Ca4MgAg3 [P4/mmm], neutral V_Ca, 32-atom cell, chemical potentials of the pure elements | r2SCAN+SOC (remark: doubtful: it includes the strain energy of another functional's geometry) | defect formation energy: 0.45 eV
ordered HfSe1.5Te0.5 [P2/m], neutral O_i, 24-atom cell, chemical potentials of the pure elements | GGA-PBEsol (remark: doubtful: it includes the strain energy of another functional's geometry) | defect formation energy: -2.44 eV
SrAg4Ge2 [P2/m], neutral Ag_i, 28-atom cell, chemical potentials of the pure elements | SevenNet-l3i5 (machine-learned potential) | defect formation energy: 1.45 eV
Ru3RhAl4 [I4/mmm], neutral Al_Ru (site 1 of 2), 40-atom cell, chemical potentials of the pure elements | r2SCAN meta-GGA | defect formation energy: 0.26 eV
In3Al3P4As2 [P3m1], neutral In vacancy (site 1 of 3), 36-atom cell, from the pure elements | SevenNet-l3i5 (machine-learned potential) | defect formation energy: 2.94 eV
Ba2HfSe4 [P2_1/m], neutral Li_i, 28-atom cell, chemical potentials of the pure elements | r2SCAN+SOC (remark: doubtful: it includes the strain energy of another functional's geometry) | defect formation energy: -0.23 eV
K3Cu2F7 [I4/mmm], neutral F vacancy (site 3 of 3), 24-atom cell, from the pure elements | DFT-LDA (remark: doubtful: it includes the strain energy of another functional's geometry) | defect formation energy: 3.62 eV
Y2HfP3 [P-3m1], neutral V_Y, 24-atom cell, chemical potentials of the pure elements | r2SCAN+SOC (remark: doubtful: it includes the strain energy of another functional's geometry) | defect formation energy: 5.33 eV
Ti6ZnBi [Pm-3], neutral Zn_Bi, 32-atom cell, chemical potentials of the pure elements | HSE06 hybrid DFT (remark: doubtful: it includes the strain energy of another functional's geometry) | defect formation energy: 0.17 eV
Ge3Si [P3], neutral Si vacancy (site 3 of 3), 72-atom cell, Ge-rich | r2SCAN+SOC (remark: doubtful: it includes the strain energy of another functional's geometry) | defect formation energy: 2.56 eV
RuRhAl2 [Fm-3m], neutral Al-on-Rh antisite, 32-atom cell, from the pure elements | AM05 (remark: doubtful: it includes the strain energy of another functional's geometry) | defect formation energy: 1.40 eV
La8Sb5Te [I-4], neutral V_La (site 1 of 2), 28-atom cell, chemical potentials of the pure elements | DFT-LDA (remark: doubtful: it includes the strain energy of another functional's geometry) | defect formation energy: 1.99 eV
Ga4BAs3Sb2 [R3m], neutral B_Ga (site 1 of 4), 40-atom cell, chemical potentials of the pure elements | r2SCAN meta-GGA | defect formation energy: 1.96 eV
TaVPt14 [P4/mmm], neutral vanadium antisite on the Pt site (site 5 of 5), 32-atom cell, chemical potentials of the pure elements | r2SCAN meta-GGA (remark: doubtful) | defect formation energy: -1.62 eV
SnZnO2 [P-1], neutral V_Sn (4-fold site), 32-atom cell, chemical potentials of the pure elements | GGA-PBEsol | defect formation energy: 2.05 eV
ordered Cs0.5Rb0.5S [Imm2], neutral V_Rb, 32-atom cell, chemical potentials of the pure elements | MACE-MPA-0 (machine-learned potential) | defect formation energy: 1.59 eV
Ti3Mo2Si3 [Amm2], neutral V_Ti (8-fold site), 32-atom cell, chemical potentials of the pure elements | DFT-LDA (remark: doubtful: it includes the strain energy of another functional's geometry) | defect formation energy: 2.98 eV
ScTl2InBr6 [R3], neutral V_Tl (site 2 of 2), 30-atom cell, chemical potentials of the pure elements | r2SCAN meta-GGA | defect formation energy: 1.86 eV
Sc4PAsSb2 [P2/m], neutral As-on-P antisite, 32-atom cell, from the pure elements | HSE06 hybrid DFT (remark: doubtful: it includes the strain energy of another functional's geometry) | defect formation energy: 0.11 eV
HfTi3CrC5 [R3m], neutral C vacancy (site 5 of 5), 40-atom cell, from the pure elements | PET-OMat-S (machine-learned potential) | defect formation energy: -0.46 eV
CsTlBr2 [R-3m], neutral Tl_i, 28-atom cell, chemical potentials of the pure elements | GGA-PBEsol | defect formation energy: 1.59 eV
Au5Ag3In6Sn2 [Pmm2], neutral Au_In (site 4 of 4), 32-atom cell, chemical potentials of the pure elements | PET-OMAD-S (machine-learned potential) | defect formation energy: 0.50 eV
MnCr2GeS6 [R3], neutral H interstitial, 30-atom cell, from the pure elements | MACE-MPA-0 (machine-learned potential) | defect formation energy: 0.33 eV
Mg7Al [I4/mmm], neutral Mg_i, Al-rich case, periodic cell with 40 atoms | HSE06 hybrid DFT (remark: doubtful: it includes the strain energy of another functional's geometry) | defect formation energy: 1.75 eV
Y6BS5 [C2/m], neutral S vacancy (site 2 of 3), 36-atom cell, from the pure elements | r2SCAN meta-GGA | defect formation energy: 4.95 eV
Zr2TiS2Se4 [P3m1], neutral Se vacancy (site 2 of 4), 36-atom cell, from the pure elements | r2SCAN+D3(BJ) | defect formation energy: 3.78 eV
Fe8Zn [I4/mmm], neutral B interstitial, 27-atom cell, Zn-rich | HSE06 hybrid DFT (remark: doubtful: it includes the strain energy of another functional's geometry) | defect formation energy: 2.05 eV
NiCu3 [C2/m], neutral He_i, Cu-rich case, periodic cell with 32 atoms | GGA-PBEsol (remark: doubtful: it relaxed to a cell whose proportions differ from the given one's by over 8%) | defect formation energy: 4.25 eV
NbV5Mo2 [I4/mmm], neutral Nb vacancy, 32-atom cell, from the pure elements | r2SCAN+SOC | defect formation energy: 2.84 eV
Sn4Ge3Si5 [Pm], neutral Si_i, 24-atom cell, chemical potentials of the pure elements | HSE06 hybrid DFT (remark: doubtful: it includes the strain energy of another functional's geometry) | defect formation energy: 3.27 eV
CdHgSeTe [P3m1], neutral Te_Cd (next to 4 Se), 32-atom cell, chemical potentials of the pure elements | GGA-PBEsol | defect formation energy: 2.13 eV
Cs2SeS2 [Cmc2_1], neutral V_Cs (site 1 of 2), 40-atom cell, chemical potentials of the pure elements | r2SCAN+rVV10 | defect formation energy: 3.26 eV